First-principles data

Within r²SCAN+rVV10, the band of the antisymmetric In-C stretch of CH3 bonded to In (mixed with the bend of OH bonded to In and Si; one mode per cell) at the reacting site after the step O-SiMe3* + InMe3 → O-InMe2* + SiMe4 (earlier: SiMe3(NMe2) binds at O-H and loses NMe2 as HNMe2) on hydroxylated α-cristobalite SiO2(101) (single silanols, 4.9 OH/nm²) (1.6 nm² cell) (remark: not checked against measurements; the product may have lower forms; less sure, as it couples to atoms that were held) is found to have an infrared intensity (per cell, field normal to the surface) of 2.1 km/mol.